EAM (force field) run on Au2Cu3 (I4/mmm) finished: volume = 13.9 Å³/atom
v2-sregTM run on Np (P4/nmm), +3% biaxial strain in the (001) plane, other dimensions held (remark: doubtful) finished: mean Fermi velocity = 1.828 10⁵ m/s